When a slab model of the orthorhombic Pca21 Hf0.5Zr0.5O2 (011) surface (free-standing, 8 cation layers) (polar axis c, Hf and Zr in alternate planes, at -1.5% biaxial strain, with 1 × (OH⁻ added on the positive face and H⁺ added on the negative face) per 36 Å² cell) is calculated with PBEsol on r2SCAN+rVV10 geometries (remark: not checked against measurements; rough, as the bare film leaves this phase), the reaction energy relative to the bare film per pair of charges added to the surfaces, with uptake of H2O (negative if favorable) is -0.730 eV. We ran LDA on r2SCAN+rVV10 geometries on a slab model of the orthorhombic Pca21 ZrO2 (001) surface (free-standing, 6 cation layers) (bulk P ∥ c, 3 H2O/face taken up in a 27 Å² cell, P+ and P− faces as cut) (remark: the same calculation in r2SCAN+rVV10 missed its lab check; the film left that phase as it relaxed, and what it became depends on the search; rough, as the bare film leaves this phase) and found that its adsorption energy per H2O relative to the bare film (negative if favorable) is -1.690 eV. We ran one-shot HSE06 on r2SCAN+rVV10 orbitals and geometries on a slab model of the orthorhombic Pca21 HfO2 (011) surface (free-standing, 8 cation layers) (polar axis along c, 3 O replaced by NH on each surface per 37 Å² cell) (remark: not checked against measurements; includes the effect of the field from its faces' net charge; rough, as the bare film leaves this phase) and found that its substitution energy relative to the clean slab, per O replaced by NH, with NH3 as reactant and H2O as by-product (negative if exothermic) is 1.221 eV.